Calculated properties

According to PET-MAD-S 1.6 (machine-learned potential), the (001) surface plane of MgCuP (magnesium copper phosphide) [P4/nmm, No. 129] (12.2 Å film) has a surface energy σ of 0.89 J/m2.
According to vdW-DF3-opt1, the (100) surface plane of Cd$_{2}$HgS$_{2}$Te [I-4m2, No. 119] (10.8 Å film) (remark: doubtful: it includes the strain energy of another functional's geometry) has a surface energy σ of 0.37 J/m2.
According to SevenNet-l3i5 (machine-learned potential), the (110) surface plane of VWMoRu intermetallic [F-43m, No. 216] (4.3 Å film) has a surface energy σ of 2.08 J/m2.
According to PBEsol, the (101) surface of TiAu4 [I4/m] (6.7 Å film) has a surface energy σ of 1.73 J/m2.
At the HSE06 level, the (100) surface plane of VPd$_{2}$NiGe$_{2}$ (vanadium palladium nickel germanide) [P2$_{1}$/m, No. 11] (12.4 Å film) (remark: doubtful: it includes the strain energy of another functional's geometry) shows a surface energy σ of 0.94 J/m2.
At the LDA level, the (110) surface plane of Zr$_{2}$Ni$_{2}$In intermetallic [Cmmm, No. 65] (3.8 Å film) (remark: doubtful: it includes the strain energy of another functional's geometry) shows a surface energy σ of 2.10 J/m2.
At the r2SCAN level, the (11-20) surface of Co2NiSi3 [P-3m1] (7.8 Å film) shows a surface energy σ of 0.94 J/m2.
According to PET-OMat-S (machine-learned potential), the (010) surface plane of FeAl intermetallic [Imma, No. 74] (8.0 Å film) has a surface energy σ of 2.00 J/m2.
At the r2SCAN+SOC level, the (11-20) surface plane of Cs$_{2}$KI$_{3}$ (cesium potassium iodide) [P-3m1, No. 164] (7.9 Å film) (remark: doubtful: it includes the strain energy of another functional's geometry) shows a surface energy σ of 0.17 J/m2.
At the r2SCAN level, the (100) surface plane of Y$_{5}$AsSb$_{4}$ [I4/mmm, No. 139] (4.3 Å film) shows a surface energy σ of 0.97 J/m2.
At the WC level, the (100) surface plane of LuAu$_{3}$ intermetallic [Pmmn, No. 59] (9.8 Å film) (remark: doubtful: it includes the strain energy of another functional's geometry) shows a surface energy σ of 1.43 J/m2.
According to vdW-DF2, the (11-20) surface plane of ZnPbF$_{6}$ (zinc lead fluoride) [R-3, No. 148] (13.1 Å film) (remark: doubtful: it includes the strain energy of another functional's geometry) has a surface energy σ of 0.57 J/m2.
According to r2SCAN+rVV10, the (11-20) surface plane of CaSnO$_{3}$ (calcium tin oxide) [R-3, No. 148] (11.0 Å film) has a surface energy σ of 1.47 J/m2.
At the r2SCAN+D3(BJ)-ATM level, the (010) surface of HfWTi2O8 [Cmmm] (10.0 Å film) shows a surface energy σ of 0.87 J/m2.
According to r2SCAN, the (100) surface plane of RbAuSeS$_{2}$ [C2/c, No. 15] (12.1 Å film) has a surface energy σ of 0.18 J/m2.
At the HSE06 level, the (110) surface plane of Pt$_{4}$Pd$_{4}$Bi intermetallic [I4/mmm, No. 139] (12.0 Å film) (remark: doubtful: it includes the strain energy of another functional's geometry) shows a surface energy σ of 1.81 J/m2.
At the HSE06 level, the (101) surface plane of Pt$_{2}$Ag$_{3}$ intermetallic [I4/mmm, No. 139] (5.5 Å film) (remark: doubtful: it includes the strain energy of another functional's geometry) shows a surface energy σ of 1.28 J/m2.
At the PBEsol level, the (010) surface plane of Sn$_{2}$BiSbTe$_{5}$ [Cm, No. 8] (6.2 Å film) shows a surface energy σ of 0.18 J/m2.
At the r2SCAN level, the (100) surface of Zr2IrPtSi2 [Pmn21] (7.8 Å film) shows a surface energy σ of 2.47 J/m2.
According to r2SCAN, the (111) surface of Na2PdH6 [Fm-3m] (16.7 Å film) has a surface energy σ of 0.21 J/m2.
According to PBEsol, the (10-10) surface of K2AgNiBr6 [R-3] (4.2 Å film) has a surface energy σ of 0.19 J/m2.
According to BEEF-vdW, the (010) surface of Sc3Ru2Co [Cmmm] (13.3 Å film) (remark: doubtful: it includes the strain energy of another functional's geometry) has a surface energy σ of 1.96 J/m2.
According to rMS-RPBEl, the (010) surface plane of Ba$_{6}$PtAs$_{2}$ (barium platinum arsenide) [C2/m, No. 12] (4.6 Å film) (remark: doubtful: it includes the strain energy of another functional's geometry) has a surface energy σ of 0.37 J/m2.
At the PBEsol level, the (100) surface plane of Mn$_{2}$Pd$_{6}$Ag intermetallic [C2/m, No. 12] (4.1 Å film) (remark: not the ground state) shows a surface energy σ of 1.92 J/m2.
At the SevenNet-0 (machine-learned potential) level, the (11-20) surface plane of YNiAl$_{4}$Ge$_{2}$ (yttrium nickel aluminum germanide) [R-3m, No. 166] (4.1 Å film) shows a surface energy σ of 1.00 J/m2.
At the HSE06 level, the (110) surface of La5Ag3 [P4/mmm] (8.0 Å film) (remark: doubtful: it includes the strain energy of another functional's geometry) shows a surface energy σ of 0.71 J/m2.
At the r2SCAN+D3(BJ) level, the (010) surface plane of YTaN$_{2}$O [Pmc2$_{1}$, No. 26] (12.2 Å film) (remark: doubtful: it includes the strain energy of another functional's geometry) shows a surface energy σ of 1.19 J/m2.
According to HSE06, the (110) surface plane of VPdAu intermetallic [I4mm, No. 107] (9.7 Å film) (remark: doubtful: it includes the strain energy of another functional's geometry) has a surface energy σ of 1.57 J/m2.
At the MACE-MPA-0+D3(BJ) (machine-learned potential) level, the (010) surface of Ga2AlP2Sb [Cm] (4.0 Å film) shows a surface energy σ of 0.78 J/m2.
According to r2SCAN+SOC, the (0001) surface of Pd3AuBi6Sb2 [R-3] (11.9 Å film) (remark: doubtful: it includes the strain energy of another functional's geometry) has a surface energy σ of 0.70 J/m2.
At the MS-B86bl level, the (001) surface plane of CaMg$_{2}$Cu$_{2}$ intermetallic [C2/m, No. 12] (10.0 Å film) (remark: doubtful: it includes the strain energy of another functional's geometry) shows a surface energy σ of 0.87 J/m2.
At the LDA level, the (110) surface of CaMgLa2 [P4mm] (10.4 Å film) (remark: doubtful: it includes the strain energy of another functional's geometry) shows a surface energy σ of 0.75 J/m2.